{"compound": "hexagonal ThAu2", "space_group": "P6/mmm, #191", "system": "neutral helium interstitial (He(i)), 36-atom supercell, Th-rich conditions", "method": "PBEsol", "formation energy E_f [eV]": 2.13}